When a neutral Cd antisite on the Sn site in Cd₂SnGeAs₄ (I4̄2m, No. 121) (supercell of 32 atoms) is calculated with HSE06, the density of states within about 0.4 eV of the Fermi energy is 0.261 states/eV per atom.
We ran PBEsol on the neutral Ag self-interstitial in Mg₃Y₃AuAgCu (P3, No. 143) (supercell of 27 atoms) and found that its density of states within about 0.4 eV of the Fermi energy is 0.716 states/eV per atom.
We ran r²SCAN+rVV10 on a neutral Zr-on-Ge antisite in ZrTiGeSi3 (C2221) (36-atom cell) and found that its density of states within about 0.4 eV of the Fermi energy is 0.390 states/eV per atom.
We ran PBEsol on a K-for-Sr substitution in Sr₂IrAuC (P4/mmm, No. 123) (1 in every 12 substituted) and found that its density of states within about 0.4 eV of the Fermi energy is 0.328 states/eV per atom.
When a Ga-for-B substitution in YNi₃AuB (P3̄1m, No. 162) (1 in every 6 substituted) is calculated with HSE03, the density of states within about 0.4 eV of the Fermi energy is 0.364 states/eV per atom.
We ran HSE06 on a Re-for-Y substitution in AlB2-type YSi₂ (25% Re doping) and found that its density of states within about 0.4 eV of the Fermi energy is 0.298 states/eV per atom.
We ran TM on Ta₃AlC₂ MAX phase and found that its density of states within about 0.4 eV of the Fermi energy is 0.187 states/eV per atom.
We ran LAK on HfVAl₂ (P4/mmm, No. 123) and found that its density of states within about 0.4 eV of the Fermi energy is 0.613 states/eV per atom.
When a neutral vacant Si site (next to 3 Pt) in Mg₄IrPtSi₂ (P6̄m2, No. 187) (supercell of 32 atoms) is calculated with vdW-DF3-opt1, the density of states within about 0.4 eV of the Fermi energy is 0.274 states/eV per atom.
When a Ge-for-Ga substitution in Co₇Ga (Fm3̄m, No. 225) (1 in every 4 substituted) is calculated with PBEsol, the density of states within about 0.4 eV of the Fermi energy is 1.393 states/eV per atom, the spin polarization near E_F is -53.42 % and the largest single-site spin moment (m_max) is 1.537 μ_B.
When a neutral Ni vacancy in Co2NiAl (P4/mmm) (32-atom cell) is calculated with LDA, the density of states within about 0.4 eV of the Fermi energy is 1.299 states/eV per atom, the spin polarization near E_F is -53.38 %, the total magnetic moment per cell is 20.61 μ_B and the largest single-site spin moment (m_max) is 1.199 μ_B.
We ran mBEEF on a La-for-Ba substitution (site 1 of 2) in 6H-BaRuO₃ (1 in every 6 substituted) and found that its density of states within about 0.4 eV of the Fermi energy is 0.611 states/eV per atom.
When the neutral Zn self-interstitial in Sc₂Au₂Zn₃ (C2/m, No. 12) (supercell of 28 atoms) is calculated with HSE06, the density of states within about 0.4 eV of the Fermi energy is 0.353 states/eV per atom.
When Zr₂CoNiGe₂ (Pmc2₁, No. 26) is calculated with LDA, the density of states within about 0.4 eV of the Fermi energy is 0.692 states/eV per atom.
When Sc₂AuAl₃ (R3̄m, No. 166) is calculated with PBEsol, the density of states within about 0.4 eV of the Fermi energy is 0.719 states/eV per atom.
When MgAu₅Ag₂ (C2/m, No. 12) is calculated with HSE06, the density of states within about 0.4 eV of the Fermi energy is 0.239 states/eV per atom.